Calculated properties

* Na2(ClO4)2·H2O [C2/c]: r2SCAN+rVV10 D_calc 2.44 g/cm3, energy relative to competing phases 59 meV/atom, E_coh per atom 3.11 eV per atom
* VThO4F [Pnma]: r2SCAN D_calc 5.51 g/cm3, energy relative to competing phases -33 meV/atom, E_coh per atom 6.71 eV per atom